amorphous phase of InGaZnO4 (270 K/ps quench), Ga atom (bonded to 4 O; to 5 O without the defect; 2.10 Å from the defect) at an O vacancy (charge +2; the missing O was bonded to 1 In and 2 Ga; nearest metals Ga at 2.1 Å, In at 2.2 Å, Ga at 2.4 Å, Zn at 3.0 Å and Ga at 3.0 Å) by r2SCAN (remark: not checked against measurements; a learned potential made the glass; includes a lasting rearrangement of the glass; without the cell's charged background, about 0.2 eV higher per unit of positive charge; with the core hole its sign may differ) => initial-state gallium 1s core-electron binding energy minus its mean value in the film without defects -0.13 eV, initial-state ΔBE(Ga 1s) vs. the same atom without the defect -0.09 eV